Task: estimate the ωB97M-V//ωB97X-D3(BJ) result for the reaction CFClI(g) + e⁻ → CFCl⁺(g) + I(g) + 2e⁻ (remark: not checked against measurements).
Answer: thermochemical threshold at 0 K 11.22 eV

Task: estimate the ωB97M-V//ωB97X-D3(BJ) result for e + AlH3(PH3) → PH3 + AlH3+ + 2e (dissociative ionization, gas phase) (remark: not checked against measurements).
Answer: thermochemical threshold at 0 K 10.90 eV

Q: What does PBE0-D3(BJ)//ωB97X-D3(BJ) give for the gas-phase dissociative electron attachment e⁻ + SnFBr3 → SnBr3 + F⁻ (remark: not checked against measurements)?
A: The thermochemical threshold at 0 K is 1.13 eV.

Q: What does CCSD(T)//ωB97X-D3(BJ) give for e + PO(OH) → OH + PO+ + 2e (dissociative ionization, gas phase) (remark: not checked against measurements)?
A: The thermochemical threshold at 0 K is 13.07 eV.

Task: estimate the ωB97M-V//ωB97X-D3(BJ) result for the gas-phase dissociative ionization e⁻ + TiMe2 → TiMe + CH3⁺ + 2 e⁻ (remark: not checked against measurements).
Answer: thermochemical threshold at 0 K 12.45 eV

Q: What does B2GP-PLYP-D3(BJ)//ωB97X-D3(BJ) give for the electron-attachment-induced fragmentation of vapor-phase BBr2I into BBr2⁻ and neutral I (remark: not checked against measurements)?
A: The thermochemical threshold at 0 K is 1.88 eV.

Task: estimate the ωB97M-V//ωB97X-D3(BJ) result for the gas-phase dissociative ionization e⁻ + SnH3(OMe) → SnH2(OMe) + H⁺ + 2 e⁻ (remark: not checked against measurements).
Answer: thermochemical threshold at 0 K 16.58 eV

Task: estimate the ωB97M-V//ωB97X-D3(BJ) result for the gas-phase dissociative ionization e⁻ + SiMe3(dmp) → SiMe3⁺ + dmp + 2 e⁻ (dmp: 3-dimethylaminopropyl) (remark: not checked against measurements).
Answer: thermochemical threshold at 0 K 9.95 eV

Q: What does B2GP-PLYP-D3(BJ)//ωB97X-D3(BJ) give for the gas-phase ion-pair formation e⁻ + 1,3-C4H6 → C2H3⁺ + C2H3⁻ + e⁻ (parent molecule: 1,3-butadiene) (remark: not checked against measurements)?
A: The thermochemical threshold at 0 K is 12.90 eV.

Task: estimate the CCSD(T)//ωB97X-D3(BJ) result for the gas-phase ion-pair formation e⁻ + PCl2(NEtMe) → PCl(NEtMe)⁺ + Cl⁻ + e⁻ (remark: not checked against measurements).
Answer: thermochemical threshold at 0 K 6.42 eV

Task: estimate the r2SCAN-D4//ωB97X-D3(BJ) result for the gas-phase dissociative electron attachment e⁻ + InMe2(OtBu) → InMe(OtBu)⁻ + CH3 (remark: not checked against measurements).
Answer: thermochemical threshold at 0 K 0.65 eV

Q: What does B2GP-PLYP-D3(BJ)//ωB97X-D3(BJ) give for the fragmentation of gaseous Ir(SiH3)(CO)3 into Ir(CO)3 and SiH3⁻ upon electron capture (remark: not checked against measurements)?
A: The thermochemical threshold at 0 K is 2.00 eV.